r2SCAN with HSE06 band edges predicts that a Pt3Ga contact to AlN(000-1) (remark: this method failed its lab check) has an electron barrier of 3.47 eV and a hole barrier of 2.14 eV.
r2SCAN+rVV10 predicts that an orthorhombic Ni2Si(100)/hexagonal CdS(11-20) stack (remark: this method failed a lab check: work of separation) has a work of separation of 1.68 J/m².
r2SCAN+rVV10 predicts that a monoclinic Co2Al9(101)/hexagonal LiO(0001) stack (remark: this method failed a lab check: work of separation) has a work of separation of 6.88 J/m².
r2SCAN+rVV10 predicts that a zircon-type HfSiO4(100)/tetragonal TiAl(001) stack (remark: this method missed its lab check) has a static permittivity of the film along the normal of 11.4.